Calculated properties

Within PBEsol ΔSCF on r2SCAN+rVV10 geometries, a surface Hf atom (bonded to 6 O, and to Ru of the adsorbate; 1.9 Å below the adsorbate-free surface's top heavy atom) beside the adsorbed product of the step O-H* + RuCp2 → O-Ru(C5H5)* + CpH on hydroxylated monoclinic HfO2(-111) surface (2.3 terminal OH/nm², 2.3 bridging OH/nm²) (areal coverage of 0.76 per square nanometer) (remark: its lab check passed, but had no case like this; the product may have lower forms; less sure for a transition metal in a compound) is found to have a XPS chemical shift of Hf 4f7/2 from the substrate component of -0.30 eV.